Calculated properties

the reaction 11/3 TiSi2(s) + Ti(C6H6)2(g) → 22/3 SiC(s) + 14/3 TiC(s) + 6 H2(g); RPBE//rev-vdW-DF2 (remark: this method missed its lab check, putting depositions too far uphill); reaction energy without zero-point or thermal corrections: -3.39 eV; reaction Gibbs energy at 200 °C with all gaseous species at partial pressures of 1 bar: -6.87 eV; reaction Gibbs energy at 300 °C with all gaseous species at partial pressures of 1 bar: -7.31 eV; reaction Gibbs energy at 400 °C with all gaseous species at partial pressures of 1 bar: -7.76 eV
a-InGaZnO (In:Ga:Zn = 2:2:1), In atom (bonded to 6 O; 2.76 Å from the defect) at interstitial H (charge +1; as a hydroxyl; nearest metals Zn at 2.4 Å, Zn at 2.6 Å, In at 2.7 Å, In at 2.7 Å and In at 2.8 Å); r2SCAN (remark: not checked against measurements; a learned potential made the glass; without the cell's charged background, about 0.2 eV higher per unit of positive charge; with the core hole its sign may differ); In 1s binding energy shift in the initial-state approximation, relative to the In mean in the pristine film: 0.11 eV; initial-state In 1s core-level binding energy shift relative to the same atom in the defect-free structure: 0.07 eV
the reaction CHOH* → COH* + H* on Al/Ni-terminated NiAl(110); r2SCAN+rVV10//rev-vdW-DF2 (remark: not checked against measurements); reaction energy E_rxn, non-interacting separate adsorbates: -0.10 eV
RuH(PF3)2* dissociation into RuH(PF3)* and PF3* on Ru(0001); harmonic transition-state theory on rev-vdW-DF2 (remark: this method missed its lab check on barriers; a bond is so stretched that an adsorbate may be little more than its pieces; a ligand is bound by another atom than usual); lg(k_fwd/s⁻¹) at 200 °C: 12.7; lg(k_fwd/s⁻¹) at 300 °C: 12.8; lg(k_fwd/s⁻¹) at 400 °C: 12.8; log10 of the reverse rate constant in s⁻¹ at 300 °C, per site at unit coverages: 9.1
adsorbed Ag cluster of size n = 2 on W(110), lowest flat-lying form; r2SCAN+rVV10; min. d(Ag–Ag), intracluster: 3.02 Å; shortest distance to a surface W atom: 2.69 Å; sum of the Bader charges of the cluster atoms: -0.40 e; net spin magnetization of the cluster by Hirshfeld partitioning: 0.0 μB; adhesion energy relative to the free cluster frozen in its supported geometry (positive = bound): 5.11 eV
OSG network (SiCOH) of composition Si32C16O48H32 whose bridging units are 25% CH2, one H2 molecule, at one cell's bottleneck, in a ring of 9 Si, 1 C and 8 O atoms, centred 2.17 Å from the nearest atom of the undisturbed glass, closest contact H to H 2.06 Å, at the transition state; r2SCAN+rVV10 (remark: the glass is a bond-switching model); net charge of the molecule from Bader analysis: 0.00 e; bond distance within the molecule: 0.738 Å; greatest distance moved by any atom of the glass: 0.30 Å; strain energy stored in the glass: 0.08 eV
quartz (silicon(IV) oxide) (P3221), C in an interstitial position, charge 0, C1 symmetry, local vibrational mode: the 2nd highest of 2, an asymmetric Si-C-Si stretch, in a phonon gap; PBEsol at r2SCAN's lattice (remark: its lab check passed, but had no case like this); wave number within the harmonic approximation: 991 cm^-1
iridium (111) surface, bare before adsorption, with 5.2 × 10¹⁴ Cl atoms/cm² adsorbed, reaction HCl(g) → Cl(surface) + 1/2 H2(g), 0.76 nm² cell; RPBE//r2SCAN+rVV10 (remark: r2SCAN+rVV10 missed its lab check); avg. reaction energy, zero to current coverage: -0.23 eV
low-density a-InGaZnO4 (ρ = 5.24 g/cm³), Ga atom (bonded to 5 O; 2.76 Å from the defect) at interstitial H (charge -1; as a hydroxyl; nearest metals In at 2.6 Å, In at 2.6 Å, Ga at 2.7 Å, Ga at 2.8 Å and In at 2.8 Å); HSE06 on r2SCAN geometries (remark: such values missed their lab check; a learned potential made the glass; metals trap two of the electrons, and in HSE06 such forms are almost never as stable as charge +1); quadrupole interaction constant C_Q of the ⁷¹Ga nucleus: 17.6 MHz
layered hexagonal (held flat) AlN with B on 6.25% of the cation sites, stress-free, one quasi-random Al45B3N48 cell; LDA (remark: not checked against measurements); energy referenced to the wurtzite polymorph: 236.4 meV per formula unit
the gas-phase dissociative electron attachment e⁻ + GeMe2(OMe)2 → GeMe(OMe)2 + CH3⁻; ωB97M-V//ωB97X-D3(BJ) (remark: not checked against measurements); thermochemical onset at 0 K: 3.40 eV
the gas-phase dissociation SeH(SMe) → SeH + SMe; r2SCAN-D4//ωB97X-D3(BJ) (remark: not checked against measurements); energy required to break the bond at T = 0 K: 2.31 eV
an isolated pair of neutral O and Ar atoms, lowest electronic state found, relative to the separate atoms; scalar-relativistic PBE0 (remark: not checked against measurements); interaction energy at a separation of 0.8 Å: 73.49 eV; interaction energy at a separation of 0.9 Å: 41.16 eV; interaction energy at a separation of 1 Å: 23.14 eV; interaction energy at a separation of 1.1 Å: 13.12 eV; interaction energy at a separation of 1.2 Å: 7.602 eV; interaction energy at a separation of 1.3 Å: 4.609 eV
hydroxylated monoclinic HfO2(001) with a bridging OH coverage of 7.6 per nm², in which 3.8 OH per nm² have been replaced by Cl, 1.05 nm² cell; r2SCAN+rVV10; mean Bader charge of added Cl bonded to 1 Hf: -0.70 e; average Cl–Hf bond length of added Cl bonded to 1 Hf: 2.463 Å
(110)-oriented germanium with hydrogen surface termination outside the reaction site, band of the Ge-H stretch of GeH bonded to three Ge (2 modes per cell) at the reacting site after the step GeH4(g) → GeH3* + H* (at two bonded surface atoms (bare Ge and bare Ge)), 1.4 nm² cell; PBEsol (remark: the product may have lower forms); average bond length for the stretching mode: 1.553 Å
gas-phase reaction Ag(OEt) → AgH + MeCHO; ωB97M-V//PBE0-D3(BJ) (remark: not checked against measurements); enthalpy of activation, ΔH‡, at T = 298 K for one step: 103.3 kJ mol⁻¹; ΔG^‡ for one step at 298 K, 1 bar: 104 kJ mol⁻¹; ΔG^‡ for one step at 500 K, 1 bar: 103 kJ mol⁻¹; ΔG^‡ for one step at 700 K, 1 bar: 103 kJ mol⁻¹
clean (001) face of TiSi2 in the C54 structure, Ta atom (in C8H24N4Ta; bonded to 4 N, and to 2 Si of the surface) of reacted Ta(NMe2)5 (split into C8H24N4Ta (on Si and Ti) and C2H6N (on Ti)), coverage 0.64 per nm²; r2SCAN+rVV10 (remark: the thin slab distorts; the surface is metastable, as it has a lower form; other products may be lower); smallest bonded Ta–N distance: 2.03 Å; largest bond length d(Ta–N): 2.31 Å; shortest Ta(adsorbate)–Si(surface) bond length: 2.62 Å; maximum Ta–Si bond distance to the substrate: 2.64 Å; height above the topmost non-hydrogen atom of the adsorbate-free surface: 2.2 Å
normal spinel magnesium aluminium oxide, Fe substitutional on Al; DD-RSH-CAM (remark: this method missed its lab check on levels); PL band width W(300 K) for hole capture by the -1 state: 0.80 eV
dissociation of adsorbed Al(C2H5)F2 into Al(C2H5)F* and F* on Al-terminated Al3Ti(110); r2SCAN+rVV10//rev-vdW-DF2 (remark: the same calculation in rev-vdW-DF2 missed its lab check); activation energy (E_a) relative to the adsorbed reactant state: 0.67 eV; E_TS relative to the gas-phase reactant: -1.51 eV
GaP (gallium monophosphide) (F-43m), perfect 0° (screw) dislocation, Burgers vector 1/2⟨110⟩, line along ⟨110⟩, lowest core structure found, dipole array with cores 19 Å apart; dielectric-dependent r2SCAN hybrid on r2SCAN geometries (remark: the same calculation in HSE06 missed its lab check); highest occupied electronic state referenced to the bulk valence band edge (bulk E_g = 2.35 eV): 0.24 eV; lowest unoccupied level relative to the bulk VBM (bulk band gap 2.35 eV): 2.02 eV
the aqueous equilibrium [Ni(H2O)6]²⁺ + C3H10N2 ⇌ [Ni(C3H10N2)(H2O)4]²⁺ + 2 H2O, ligand, in any protonation state: 1,3-diaminopropane; PBE0-D3(BJ)/SMD//B3LYP-D4 with no outer waters (remark: the same calculation in ωB97M-V/SMD missed its lab check; the method's mean absolute error on like measurements is 8.8 log units); common logarithm of the equilibrium binding constant at 25 °C: 15.0
an isolated pair of neutral Fe and W atoms, lowest electronic state found, relative to the separate atoms; scalar-relativistic LDA (remark: not checked against measurements); interaction energy at a separation of 0.7 Å: 679.0 eV; interaction energy at a separation of 0.8 Å: 373.2 eV; interaction energy at a separation of 0.9 Å: 210.3 eV
gaseous IrMeCl, name: chloro(methyl)iridium; CCSD(T)//ωB97X-D3(BJ) (remark: not checked against measurements; a ground state's spin is unsure); first adiabatic ionization energy: 8.65 eV; vertical electron affinity: 1.86 eV; E(neutral) − E(anion) at the rearranged anion geometry: 2.87 eV
GaN (10-10) surface, bare before adsorption, with 12.2 × 10¹⁴ F atoms/cm² adsorbed, reaction 1/2 F2(g) → F(surface), 0.99 nm² cell; rev-vdW-DF2//r2SCAN+rVV10 (remark: not checked against measurements; a rebuilt layer, which a real surface needn't reach); avg. reaction energy, zero to current coverage: -3.11 eV; mean energy of reaction for raising the coverage from 6.1 per nm² to this value: -3.09 eV
reaction cyclo[CH(SiCl3)CHCHCHCH]* → (Cp)* + SiCl3* on Ni/Si-terminated NiSi(010) (axes b < a < c); rev-vdW-DF2; Si-C bond length in the transition state (breaking bond): 2.80 Å; absolute value of the transition-state imaginary frequency, frozen slab: 82 cm^-1; q_ads(TS), net Bader charge: -1.53 e; zero-point vibrational energy correction to the forward reaction barrier: -0.07 eV
a-InGaZnO (In:Ga:Zn = 10:1:1), O atom (bonded to 4 In; 3.14 Å from the defect) at an O vacancy holding two H (charge 0; as two H on metals; the missing O was bonded to 4 In; nearest metals In at 2.1 Å, In at 2.2 Å, In at 2.3 Å, In at 2.3 Å and In at 3.4 Å); r2SCAN (remark: such values missed their lab check; a learned potential made the glass); ¹⁷O QCC (C_Q): -1.72 MHz; EFG tensor asymmetry: 0.27
reaction NbCl5(NH3)(g) → NbCl5(g) + NH3(g); r2SCAN-D4//ωB97X-D3(BJ) (remark: not checked against measurements); energy required to break the bond at T = 0 K: 1.04 eV
zinc blende indium monophosphide, P on the In site, charge 0, atom: P with 3 P at 2.24 Å, part of the defect; PBEsol ΔSCF on r2SCAN geometries (remark: such values missed their lab check, which had only other elements; one k-point can split like atoms by about 0.3 eV); P 2p core-level shift relative to the perfect crystal: 1.52 eV
the gas-phase silylation ZnCl2 + SiHCl3 → Zn(SiCl3)Cl + HCl; transition-state theory with Eckart tunneling on ωB97M-V//ωB97X-D3(BJ) (remark: not checked against measurements); log10 of the reaction efficiency k/k_coll at 100 °C in the high-pressure limit: -29.0; log10 of the reaction efficiency k/k_coll at 200 °C in the high-pressure limit: -23.6; log10 of the reaction efficiency k/k_coll at 300 °C in the high-pressure limit: -20.1; log10 of the reaction efficiency k/k_coll at 400 °C in the high-pressure limit: -17.6
gaseous PbBr2, name: lead dibromide; binary-encounter-Bethe (BEB) theory on Hartree-Fock orbitals with an ωB97M-V threshold (remark: not checked against measurements; too low, as an outer core shell is left out); ⟨σ_ion v⟩ for Maxwellian electrons at kT_e = 2 eV: 5.2e-16 m³/s; ⟨σ_ion v⟩ for Maxwellian electrons at kT_e = 3 eV: 4.1e-15 m³/s; ⟨σ_ion v⟩ for Maxwellian electrons at kT_e = 5 eV: 2.4e-14 m³/s; ⟨σ_ion v⟩ for Maxwellian electrons at kT_e = 10 eV: 1.1e-13 m³/s
gas-phase dissociative ionization e⁻ + PHEt → PH⁺ + C2H5 + 2 e⁻; r2SCAN-D4//ωB97X-D3(BJ) (remark: not checked against measurements); thermochemical onset at 0 K: 12.97 eV
a-InGaZnO (In:Ga:Zn = 2:1:1), O atom (of a hydroxyl; neighbours Zn at 2.01 Å (which has 4 O), In at 2.29 Å (6 O), In at 2.40 Å (5 O); H at 0.993 Å; 0.99 Å from the defect) at interstitial H (charge +1; as a hydroxyl; nearest metals Zn at 2.3 Å, Zn at 2.3 Å, In at 2.6 Å, Ga at 2.8 Å and In at 3.0 Å), 1 eV broadening, energy scale calibrated to ZnO's measured peak; r2SCAN with half a core hole (remark: not checked against measurements; a learned potential made the glass); maximum cross-section σ_max of the 1st of 2 O K-edge absorption peaks: 0.89 Mb; σ_abs at O K-edge peak 2 of 2: 1.43 Mb